amorphous In-Ga-O with In:Ga = 1:1, In atom (bonded to 6 O; 3.22 Å from the defect) at an O vacancy holding two H (charge +2; as one H on metal and a hydroxyl; the missing O was bonded to 1 In and 2 Ga; nearest metals Ga at 1.6 Å, In at 2.1 Å, Ga at 2.7 Å, Ga at 3.0 Å and In at 3.2 Å) | HSE06 on r2SCAN geometries (remark: such values missed their lab check, which had only other elements; a learned potential made the glass) | nuclear quadrupole interaction constant C_Q(¹¹⁵In): 184 MHz
InGaZnO4 (amorphous, low density, 5.24 g/cm³), In atom (bonded to 5 O; 3.88 Å from the defect) at interstitial H (charge +1; as a hydroxyl; nearest metals Zn at 2.4 Å, Zn at 2.5 Å, In at 2.7 Å, Ga at 3.5 Å and In at 3.6 Å) | r²SCAN (remark: such values missed their lab check, which had only other elements; a learned potential made the glass) | nuclear quadrupole interaction constant C_Q(¹¹⁵In): 130 MHz | quadrupolar asymmetry parameter ηQ: 0.43
non-crystalline In–Ga–Zn oxide with [In]:[Ga]:[Zn] = 3:1:2, In atom (with a share of the trapped electrons; neighbours O at 2.15, 2.27, 2.36 and 2.39 Å; nearest metal Zn at 2.91 Å; 2.65 Å from the defect) at interstitial H (charge -1; as a hydroxyl; nearest metals Zn at 2.3 Å, Zn at 2.5 Å, In at 2.6 Å, In at 2.6 Å and In at 2.9 Å) | r²SCAN (remark: such values missed their lab check, which had only other elements; a learned potential made the glass; it may ionize in a larger cell; metals trap two of the electrons, and in HSE06 such forms are almost never as stable as charge +1) | nuclear quadrupole interaction constant C_Q(¹¹⁵In): -201 MHz | quadrupolar asymmetry parameter ηQ: 0.43
amorphous In-Ga-Zn oxide (In:Ga:Zn = 2:3:1), In atom (bonded to 5 O and 1 H; to 6 O without the defect; 1.92 Å from the defect) at an O vacancy holding one H (charge +1; as H on metal; the missing O was bonded to 2 In, 1 Ga and 1 Zn; nearest metals Ga at 1.8 Å, In at 2.1 Å, Zn at 2.5 Å, In at 2.5 Å and In at 3.6 Å) | HSE06 on r2SCAN geometries (remark: such values missed their lab check, which had only other elements; a learned potential made the glass; the sign means little, as η is near 1) | nuclear quadrupole interaction constant C_Q(¹¹⁵In): 182 MHz
amorphous In-Ga oxide (In:Ga = 3:1), In atom (with a share of the trapped electrons; neighbours O at 2.09, 2.26, 2.29 and 2.35 Å; nearest metal Ga at 2.75 Å; 3.53 Å from the defect) at interstitial H (charge -1; as a hydroxyl; nearest metals In at 2.6 Å, Ga at 2.8 Å, Ga at 2.8 Å, In at 2.9 Å and Ga at 3.0 Å) | LAK on r2SCAN geometries (remark: such values missed their lab check, which had only other elements; a learned potential made the glass; it may ionize in a larger cell; metals trap two of the electrons, and in HSE06 such forms are almost never as stable as charge +1; the sign means little, as η is near 1) | nuclear quadrupole interaction constant C_Q(¹¹⁵In): -309 MHz | quadrupolar asymmetry parameter ηQ: 0.84
non-crystalline In–Ga–Zn oxide with [In]:[Ga]:[Zn] = 2:1:1, In atom (bonded to 6 O; to 7 O without the defect; 2.37 Å from the defect) at an O vacancy holding one H (charge -1; as H on metal; the missing O was bonded to 3 In and 1 Zn; nearest metals Ga at 1.6 Å, In at 1.7 Å, In at 2.4 Å, Zn at 3.0 Å and In at 3.6 Å) | r²SCAN (remark: such values missed their lab check, which had only other elements; a learned potential made the glass; metals trap two of the electrons, and in HSE06 such forms are almost never as stable as charge +1) | nuclear quadrupole interaction constant C_Q(¹¹⁵In): 175 MHz | quadrupolar asymmetry parameter ηQ: 0.56
amorphous In-Ga-O with In:Ga = 2:1, In atom (bonded to 5 O; 3.31 Å from the defect) at an O vacancy (charge +2; the missing O was bonded to 3 In and 1 Ga; nearest metals Ga at 2.1 Å, In at 2.4 Å, In at 2.6 Å, Ga at 3.2 Å and In at 3.3 Å) | HSE06 on r2SCAN geometries (remark: such values missed their lab check, which had only other elements; a learned potential made the glass) | nuclear quadrupole interaction constant C_Q(¹¹⁵In): -314 MHz
amorphous In-Ga-Zn oxide (In:Ga:Zn = 10:1:1), In atom (bonded to 6 O; 3.98 Å from the defect) at interstitial H (charge -1; as H on metal; nearest metals Zn at 1.8 Å, In at 2.0 Å, In at 2.1 Å, Zn at 3.2 Å and In at 3.3 Å) | r²SCAN (remark: such values missed their lab check, which had only other elements; a learned potential made the glass; usually not the lowest form at this charge) | nuclear quadrupole interaction constant C_Q(¹¹⁵In): 145 MHz | quadrupolar asymmetry parameter ηQ: 0.62
non-crystalline In–Ga–Zn oxide with [In]:[Ga]:[Zn] = 2:1:3, In atom (with a share of the trapped electrons; neighbours O at 2.11, 2.13 and 2.17 Å; nearest metal Zn at 2.63 Å; 1.23 Å from the defect) at an O vacancy (charge 0; the missing O was bonded to 1 In and 2 Zn; nearest metals In at 1.2 Å, Zn at 2.3 Å, Zn at 2.4 Å, In at 3.0 Å and Zn at 3.1 Å) | LAK on r2SCAN geometries (remark: such values missed their lab check, which had only other elements; a learned potential made the glass; includes a lasting rearrangement of the glass; the sign means little, as η is near 1) | nuclear quadrupole interaction constant C_Q(¹¹⁵In): -189 MHz | quadrupolar asymmetry parameter ηQ: 0.87
non-crystalline In–Ga–Zn oxide with [In]:[Ga]:[Zn] = 4:1:1, In atom (bonded to 6 O; 2.60 Å from the defect) at an O vacancy holding one H (charge +1; as H on metal; the missing O was bonded to 4 In; nearest metals In at 2.0 Å, In at 2.3 Å, In at 2.6 Å, In at 2.6 Å and In at 3.5 Å) | LAK on r2SCAN geometries (remark: such values missed their lab check, which had only other elements; a learned potential made the glass) | nuclear quadrupole interaction constant C_Q(¹¹⁵In): 279 MHz
a-In2O3, In atom (bonded to 5 O at 2.09 to 2.16 Å), undefected host, quenched structure no. 1 | LAK on r2SCAN geometries (remark: such values missed their lab check, which had only other elements; a learned potential made the glass) | nuclear quadrupole interaction constant C_Q(¹¹⁵In): 193 MHz
amorphous In-Zn-O with In:Zn = 1:1, In atom (with a share of the trapped electrons; neighbours O at 2.10, 2.17, 2.24, 2.37 and 2.49 Å; nearest metal In at 3.07 Å; 1.82 Å from the defect) at an O vacancy holding one H (charge -1; as H on metal; the missing O was bonded to 2 In and 1 Zn; nearest metals In at 1.6 Å, In at 1.8 Å, Zn at 2.3 Å, In at 3.2 Å and In at 3.3 Å) | HSE06 on r2SCAN geometries (remark: such values missed their lab check, which had only other elements; a learned potential made the glass; the structure isn't a minimum in HSE06; it may ionize in a larger cell; metals trap two of the electrons, and in HSE06 such forms are almost never as stable as charge +1) | nuclear quadrupole interaction constant C_Q(¹¹⁵In): -250 MHz | quadrupolar asymmetry parameter ηQ: 0.78
amorphous In-Ga-Zn oxide (In:Ga:Zn = 3:1:1), In atom (bonded to 5 O at 2.08 to 2.36 Å), defect-free, quenched sample 4 | LAK on r2SCAN geometries (remark: such values missed their lab check, which had only other elements; a learned potential made the glass) | nuclear quadrupole interaction constant C_Q(¹¹⁵In): -168 MHz
amorphous In-Zn-O with In:Zn = 2:1, In atom (bonded to 5 O at 2.10 to 2.28 Å), undefected host, quenched structure no. 1 | HSE06 on r2SCAN geometries (remark: such values missed their lab check, which had only other elements; a learned potential made the glass) | nuclear quadrupole interaction constant C_Q(¹¹⁵In): 307 MHz
non-crystalline In–Ga–Zn oxide with [In]:[Ga]:[Zn] = 2:2:1, In atom (bonded to 5 O; 3.47 Å from the defect) at interstitial H (charge -1; as a hydroxyl; nearest metals Ga at 2.4 Å, In at 2.4 Å, Zn at 2.5 Å, Zn at 2.7 Å and In at 3.1 Å) | HSE06 on r2SCAN geometries (remark: such values missed their lab check, which had only other elements; a learned potential made the glass; metals trap two of the electrons, and in HSE06 such forms are almost never as stable as charge +1; includes a lasting rearrangement of the glass) | nuclear quadrupole interaction constant C_Q(¹¹⁵In): -265 MHz
non-crystalline In–Ga–Zn oxide with [In]:[Ga]:[Zn] = 1:3:6, In atom (bonded to 5 O; to 6 O without the defect; 2.59 Å from the defect) at an O vacancy (charge +2; the missing O was bonded to 1 In, 2 Ga and 1 Zn; nearest metals Zn at 2.3 Å, In at 2.6 Å, Ga at 2.8 Å, Ga at 2.9 Å and Ga at 3.1 Å) | HSE06 on r2SCAN geometries (remark: such values missed their lab check, which had only other elements; a learned potential made the glass) | nuclear quadrupole interaction constant C_Q(¹¹⁵In): 386 MHz